Calculated properties

According to DFT-r2SCAN, LiLaSrSTe2 in Cmcm, #63 has a volume of 29.6 Å³ per atom. According to DFT-PBEsol, GaCuAgSc in F-43m, #216 has a volume of 15.7 Å³ per atom. According to DFT (LDA), Ca2Ag3Ga in R-3m has a computed band gap of 0.00 eV. At the DFT-PBEsol level, A15 PtTi3 shows a density of states within about 0.4 eV of the Fermi level of 1.212 states/eV per atom. At the PBEsol+DMFT level, Ni2SrGe in R-3m, #166 shows a largest lasting moment of a d shell in the paramagnet of 0.064 μB, a largest instantaneous moment of a d shell of 0.943 μB and a mass enhancement of the quasiparticles of 1.255. At the DFT-r2SCAN level, Cd2Zn2Ca2Ba in R-3m, #166 shows a computed band gap of 0.00 eV. At the MACE-MPA-0 (machine-learned potential) level, Pb2Ag4Se3S3 in Cm, #8 ((2+2) SL) shows a formation energy of -0.12 eV per atom. According to mBEEF, Ga2TiCd in P4/mmm, #123 has a volume of 16.5 Å³ per atom.